Calculated properties

Task: estimate the PBEsol on HSE06 geometries result for interstitial Ti in diamond-cubic Ge in Fd-3m (at the measured lattice, charge +2, spin 1, about C3v symmetry, nucleus: Ge with 4 Ge at 2.43 to 2.52 Å and 1 Ti at 2.61 Å, 2.61 Å from the atom with the most spin) (remark: the isotropic part lacks core polarization).
Answer: isotropic ⁷³Ge hyperfine coupling a 2.48 MHz and axial ⁷³Ge hyperfine coupling b (A∥ = a + 2b) 0.45 MHz

Task: estimate the r2SCAN on HSE06 geometries result for a Ge atom occupying a La lattice site adjacent to a Si atom occupying a La lattice site (Ge$_{La}$–Si$_{La}$) in A-type La$_{2}$O$_{3}$ (charge +1, spin 1/2, about C1 symmetry, nucleus: Ge with 3 O at 1.80 to 1.87 Å, part of the defect and with the most spin) (remark: this charge is never the stable one; the isotropic part lacks core polarization).
Answer: isotropic ⁷³Ge hyperfine coupling a -599 MHz and axial ⁷³Ge hyperfine coupling b (A∥ = a + 2b) -18.7 MHz